First-principles data

crystal; symmetry; system; method; remark; result
aqueous conversion of [In(HPO4)(H2O)5]⁺ (octahedral, singlet, ligand bound by 1 phosphoryl O, protonated at phosphoryl O) to [In(HPO4)(H2O)6]⁺ (pentagonal bipyramidal, singlet, ligand bound by 1 phosphoryl O, protonated at phosphoryl O); -; "balanced by liquid water; ligand, in any protonation state: phosphate"; PBE0-D3(BJ)/SMD//B3LYP-D4 with no outer waters; not checked against measurements; standard Gibbs free energy change at 25 °C 27.0 kJ/mol
a-SiO₂ with Si-CH₃ species at an areal density of 4.1 nm⁻²; -; etch step (*O)3Si(CH3) + HF(g) → (*O)3SiF + CH4(g) (HF replacing CH3), surface Si with pre-reaction bonds to O of 1.61, 1.64 and 1.66 Å and to C of 1.84 Å, of which the 1.84 Å one breaks, lateral cell area 1.45 nm²; r2SCAN+rVV10; "this method missed its lab check on barriers; may include the release of crowding strain; one patch of a glass that a learned potential made; one site of one small amorphous model"; "E_a (from the adsorbed state) 1.97 eV; saddle-point energy relative to the separated-reactant asymptote 1.54 eV; backward barrier from the surface-bound products 3.36 eV"
the reaction SiF3I* → SiF3* + I* on CoSi(100); -; -; non-spin-polarized r2SCAN+rVV10//rev-vdW-DF2; "the same calculation in rev-vdW-DF2 missed its lab check; these minima needn't be the lowest"; "forward activation energy from the local minimum immediately preceding the transition state 0.225 eV; E_TS − E(local minimum just after the TS) 0.915 eV"
InP (space group F-43m) doped with S to 1.2×10²¹ cm⁻³ (6.25% substitution of P); -; without spin-orbit coupling, r2SCAN+rVV10 cell size and shape kept as before doping, periodically spaced neutral dopants; DFT (r2SCAN); not checked against measurements; "doped-to-undoped band velocity ratio at the Fermi surface, corrected for supercell band folding 1; fraction of spectral weight remaining in the unfolded band at the Fermi surface (FS) 79 %; proportion of the band's wavefunction weight on S sites at E = E_F 5.3 %; projection of the pristine host band onto the atom the dopant replaces, at the Fermi surface 2.6 %"
elementary step CHCHC* → CHC* + CH* on Al₃Sc(111) with mixed Al/Sc termination; -; -; harmonic transition-state theory on RPBE//rev-vdW-DF2; the saddle has no imaginary mode on a rigid slab; "log10 of the forward rate constant in s⁻¹ at 200 °C -0.6; log10 of the forward rate constant in s⁻¹ at 300 °C 2.0; log10 of the forward rate constant in s⁻¹ at 400 °C 3.8; log₁₀(k_−1/s⁻¹), reverse step, per site with θ = 1 for each reacting adsorbate, T = 300 °C 8.4"
gas-phase dissociative ionization e⁻ + SbH2(tBu) → SbH2⁺ + tBu + 2 e⁻; -; -; B2GP-PLYP-D3(BJ)//ωB97X-D3(BJ); not checked against measurements; 0 K thermochemical threshold energy 10.66 eV
the gas-phase ligand exchange PtF6 + AlH(CH3)2 → PtHF5 + Al(CH3)2F; -; -; PBE0-D3(BJ)//ωB97X-D3(BJ); "not checked against measurements; a species has a lower, rearranged form; strong spin-orbit coupling is left out"; Δ_rH(298 K) -290.4 kJ/mol
gaseous RuCpH(CO)⁻; -; doublet, anion of: carbonyl(cyclopentadienyl)hydridoruthenium; ωB97X-D3(BJ); -; "shortest centre–ligand Ru–C bond distance 1.809 Å; maximum centre-to-ligand Ru–C distance 2.333 Å; centre-to-ligand Ru–H distance 1.637 Å; angle between the Ru–C bond and the Ru–Cp centroid vector 137 degrees; C-Ru-H bond angle 87 degrees; Cnt–Ru–H angle (Cnt = cyclopentadienyl centroid) 129 degrees"
the gas-phase protolysis ScBr3 + N2H4 → Sc(NH2NH)Br2 + HBr; -; -; r2SCAN-D4//ωB97X-D3(BJ); the same calculation in ωB97M-V missed its lab check on transition metals' reaction enthalpies; Δ_rH(298 K) 18.5 kJ/mol
CH₃CHCH on the (0001) surface of cobalt; -; -; rev-vdW-DF2; -; "Bader charge on the adsorbate (net) -0.45 e; adsorption-induced work function change at a coverage of one adsorbate per 0.85 nm² -0.61 eV; highest unscaled harmonic adsorbate frequency ω_max 3007 cm^-1"
amorphous multicomponent oxide with In, Ga and Zn cations in a mole ratio of 1:2:1; -; "In atom (with a share of the trapped electrons; neighbours O at 2.09, 2.15, 2.32 and 2.36 Å; nearest metal Ga at 2.67 Å; 1.62 Å from the defect) at an O vacancy (charge 0; the missing O was bonded to 1 In, 2 Ga and 1 Zn; nearest metals Ga at 1.6 Å, In at 1.6 Å, Zn at 1.9 Å, Ga at 3.2 Å and Ga at 3.2 Å)"; LAK ΔSCF on r2SCAN geometries; "not checked against measurements; a learned potential made the glass; includes a lasting rearrangement of the glass"; indium 3d core-level binding energy minus its mean value in the film without defects -0.26 eV
TiN; Fm-3m; free-standing 0.75 nm diameter [110] nanowire, 14 atoms per repeat, as Ti7N7; PBEsol on rescaled r2SCAN geometries; -; DOS at E_F 0.475 states/(eV atom)
amorphous In-Ga-Zn oxide (In:Ga:Zn = 1:3:6); -; "O atom (bonded to 1 In, 1 Ga and 1 Zn; 2.76 Å from the defect) at an O vacancy holding one H (charge +1; as H on metal; the missing O was bonded to 1 In, 1 Ga and 2 Zn; nearest metals Ga at 1.9 Å, Zn at 2.0 Å, Zn at 2.4 Å, In at 2.8 Å and Zn at 3.6 Å)"; DFT (r2SCAN); "not checked against measurements; a learned potential made the glass; without the cell's charged background, about 0.2 eV higher per unit of positive charge; with the core hole its sign may differ"; "initial-state contribution to the O 1s binding energy shift from the average over O atoms in the defect-free film 0.11 eV; O 1s binding energy shift in the initial-state approximation, relative to the same atom without the defect 0.12 eV"
a-Si₃N₄ surface bearing 4.3 NH₂ groups and 4.3 NH groups per nm²; -; MoO2Br2 adsorbed, supercell area of 1.16 nm²; transition-state theory on HSE06-D3(BJ)//r2SCAN+rVV10; "not checked against measurements; one patch of a glass that a learned potential made; the slab has a lower form"; "Arrhenius E_a for molecular desorption at 250 °C 1.67 eV; log10 of the first-order rate constant for molecular desorption in s⁻¹ at 150 °C -1.9; log10 of the first-order rate constant for molecular desorption in s⁻¹ at 250 °C 2.0; log10 of the first-order rate constant for molecular desorption in s⁻¹ at 350 °C 4.5; log10 of the first-order rate constant for molecular desorption in s⁻¹ at 450 °C 6.4"
gas-phase reaction GaMe2(OEt) → GaMe2(OH) + C2H4; -; -; transition-state theory on r2SCAN-D4//PBE0-D3(BJ); not checked against measurements; "log10(k∞/s⁻¹) at 200 °C -13.8; log10(k∞/s⁻¹) at 300 °C -8.9; log10(k∞/s⁻¹) at 400 °C -5.5"
amorphous multicomponent oxide with In, Ga and Zn cations in a mole ratio of 1:4:1; -; "Ga atom (bonded to 4 O and 1 H; to 4 O without the defect; 1.79 Å from the defect) at interstitial H (charge -1; as H on metal; nearest metals Zn at 1.6 Å, Ga at 1.8 Å, Ga at 2.7 Å, Ga at 3.4 Å and Ga at 3.4 Å)"; DFT (r2SCAN); "such values missed their lab check; a learned potential made the glass; usually not the lowest form at this charge"; "gallium-71 quadrupolar coupling C_Q 9.7 MHz; asymmetry parameter η of the electric field gradient tensor 0.60"
the gas-phase dissociative ionization e⁻ + BH(OH) → BH + OH⁺ + 2 e⁻; -; -; ωB97M-V//ωB97X-D3(BJ); not checked against measurements; 0 K thermochemical threshold energy 18.50 eV
α-SnO; P4/nmm; Sc on Sn's site, in the growth that favours it most, with chemical potentials relative to the elements of -5.4 eV for Sc and 0 eV for Sn; r2SCAN+rVV10 with HSE06 band edges; "an unsure finite-size correction; not checked against measurements"; "E_f(q = +1, E_F = E_VBM) 1.75 eV; defect formation enthalpy with the Fermi energy at midgap 1.89 eV"
O/Cu(111); -; most favorable site of the most weakly adsorbed atom at a surface coverage of 15.8 O atoms per nm² (8 per supercell), the rest left on the surface; rev-vdW-DF2; "magnetic, but relaxed without spin; metastable, as a structure with a displaced host atom lies over 1 eV lower"; "O height above the topmost atoms of the clean surface 1.26 Å; shortest O–Cu distance 1.87 Å; distance between O and its nearest O neighbour in the adsorbed layer 2.59 Å; Bader charge on O -0.62 e"
subsurface interstitial O under the Si-terminated C54-TiSi2(111) surface; -; axes a < b < c, 1.5 O atoms/nm², most stable site 2.15 to 4.3 Å deep; r2SCAN+rVV10 on rescaled rev-vdW-DF2 geometries; "the same calculation in rev-vdW-DF2 missed its lab check on pure metals; the clean surface is partly reconstructed"; "absorption energy (O referenced to gas-phase H₂O − H₂, negative = exothermic) 0.76 eV; ΔE vs. O(ads) 1.93 eV"
otherwise clean GaAs(111)A-2×2; -; reaction H* + H* → H2(g) (recombinative desorption) at two bonded surface atoms (Ga-H and As-H), surface supercell of 1.66 nm²; r2SCAN+rVV10; not checked against measurements; "ΔE_rxn (separated products) -0.10 eV; energy of reaction to the adsorbed products (desorption not included) -0.14 eV; E_des of the gaseous product 0.05 eV"
ligand-exchange pathway from MoO₂F₂ + Zn(C₂H₅)₂ to MoO₂(C₂H₅)F + Zn(C₂H₅)F in the gas phase; -; -; PW6B95-D3(BJ)//ωB97X-D3(BJ); not checked against measurements; Δ_rH(298 K) -5.0 kJ/mol
a free-standing (001) film of 2 cation layers cut from polar orthorhombic (Pca21) ZrO2; -; polar axis c, with 2 × (O replaced by 2 F) on each face per 27 Å² cell, faces named by its polarization as cut; r2SCAN+rVV10; "not checked against measurements; the film left that phase as it relaxed, and what it became depends on the search"; "half the slab's total excess 2D stress along the 5.06 Å lattice vector (tensile positive) -0.22 N/m; surface excess stress per side of the slab, at right angles to the 5.06 Å cell axis (negative if compressive) -1.35 N/m; magnitude of the excess shear stress per face along the 5.06 Å cell edge 0.00 N/m"
wurtzite Al0.83Sc0.17N with Lu on 12.5% of the cation sites; -; stress-free, one quasi-random Al34Sc8Lu6N48 cell, uniform polarization reversal through the layered hexagonal structure; r2SCAN+rVV10; -; "mean anion–cation relative displacement 1.077 Å; path-averaged dynamical charge of the anion -3.01 e"
first transition state in the aqueous cleavage of the Si-N bond of Si(OH)3-NH2 (a cluster model of silicon nitride) by water; -; "3 further explicit waters, in pure water, associative path; at this point: Si-O forms and 2 H transfers"; ωB97M-V/SMD//B3LYP-D4; -; "Si–N(leaving group) Wiberg bond index 0.46; IAO partial charge of the central Si 1.85 e; intrinsic atomic orbital (IAO) charge of the departing nitrogen -0.77 e; Wiberg index for the partially formed Si-O bond 0.28"
amorphous In-Zn mixed oxide with a molar In-to-Zn ratio of 1:1; -; "O atom (bonded to 3 In and 1 Zn; 3.52 Å from the defect) at an O vacancy (charge +2; the missing O was bonded to 4 In; nearest metals In at 2.1 Å, In at 2.3 Å, In at 2.6 Å, In at 2.7 Å and Zn at 3.0 Å)"; LAK on r2SCAN geometries; "such values missed their lab check; a learned potential made the glass; includes a lasting rearrangement of the glass"; ¹⁷O quadrupole coupling C_Q (eQV_zz/h) -2.29 MHz
clean Si(001)-(2×1); -; "reaction SiH3CH3(g) → SiH2CH3* + H* (dissociative adsorption; SiH2CH3 goes to the Ge atom and H to the Si atom) at neighbouring atoms of two dimers in one row (bare Si and bare Ge), surface supercell of 2.36 nm²"; RPBE//r2SCAN+rVV10; not checked against measurements; E_ads of the unreacted molecule (negative = bound) 0.00 eV
gaseous ZrCl4(OMe2); -; name: tetrachloro(dimethyl ether)zirconium; binary-encounter-Bethe (BEB) theory on Hartree-Fock orbitals with an ωB97M-V threshold; "not checked against measurements; Hartree-Fock's electronic state may differ from DFT's"; "peak value of the total electron ionisation cross-section Q_ion 22.4 Å²; electron energy at which the ionization cross section peaks 76 eV"
pair of neutral P and Re atoms in vacuum; -; pair energy minus the sum of the isolated-atom energies, lowest state found; scalar-relativistic CCSD(T); "not checked against measurements; lacks spin-orbit coupling, which matters here"; "V(r = 0.9 Å) 195.5 eV; V(r = 1 Å) 121.6 eV; V(r = 1.1 Å) 76.59 eV; V(r = 1.2 Å) 49.00 eV; V(r = 1.3 Å) 30.66 eV; V(r = 1.4 Å) 17.87 eV"
bimolecular gas-phase insertion step SiCl₂ + GeH₄ → GeH₃SiHCl₂; -; -; PW6B95-D3(BJ)//ωB97X-D3(BJ); -; Δ_rH(298 K) -146.8 kJ/mol
orthorhombic Sc₄NCl₆; Pbam; DFT-r2SCAN optimised structure, c_0 < a_0 < b_0; HSE06 + Boltzmann transport with a constant mean free path; "the same calculation in r2SCAN missed its lab check; so anisotropic that a polycrystal's value can lie far from the mean; numerically unsure, as it hardly conducts in one direction"; "ordinary low-field Hall coefficient R_H for B ∥ a at 295 K (negative for electrons) -29.5 ×10⁻¹⁰ m³/C; ordinary Hall coefficient for B ∥ b and ω_cτ ≪ 1 at 295 K (R_H < 0 for electrons) -30.0 ×10⁻¹⁰ m³/C; low-field ordinary Hall coefficient R_H at 295 K for B ∥ c 108 ×10⁻¹⁰ m³/C; direction-averaged ordinary low-field Hall coefficient R_H at 295 K (negative for electrons) 16.3 ×10⁻¹⁰ m³/C"
ionizing collision of an electron with a free IrO₂Cl₂ molecule producing IrOCl₂ + O⁺ + 2e; -; -; r2SCAN-D4//ωB97X-D3(BJ); not checked against measurements; 0 K thermochemical threshold energy 17.33 eV